Computed values

With HSE06, we obtain for O(N) in wurtzite InN [P6₃mc, No. 186] (q = +1) a distance from O to In (the 3 nearest In) of 2.23 Å, a stretching force constant between O and In (the 3 nearest In) of 2.7 eV/Å², a distance from O to In (the 4th nearest In) of 2.25 Å and a stretching force constant between O and In (the 4th nearest In) of 2.4 eV/Å².
With HSE06, we obtain for O(P) in ZB InP (charge state q = 0, spin S = 1/2) a distance from O to In (the 4 nearest In) of 2.32 Å and a stretching force constant between O and In (the 4 nearest In) of 1.9 eV/Å².